4H-SiC (P63mc), P on Si's site next to vanadium (V, which isn't a vacancy) on Si's site, 4H polytype, charge 0, spin 1, on the quasi-cubic site of Si and the quasi-cubic site of Si, about C1 symmetry, nucleus: Si with 4 C at 1.83 to 1.93 Å, 3.08 Å from the atom with the most spin
functional: HSE
remark: the isotropic part lacks core polarization
isotropic part of the ²⁹Si hyperfine tensor: -16.8 MHz
anisotropic part b of the silicon-29 hyperfine interaction (where A∥ = a + 2b): -0.78 MHz